DFT results

Task: estimate the PBE0-D3(BJ)//ωB97X-D3(BJ) result for the gas-phase dissociation SiF3(acac) → SiF2(acac) + F (acac: acetylacetonato) (remark: not checked against measurements).
Answer: bond dissociation energy at 0 K 4.87 eV

Task: estimate the PBE0-D3(BJ)//ωB97X-D3(BJ) result for the unimolecular decomposition of PtBr2(CO)2(g) to PtBr(CO)2(g) and Br(g) (remark: not checked against measurements).
Answer: bond dissociation energy at 0 K 2.85 eV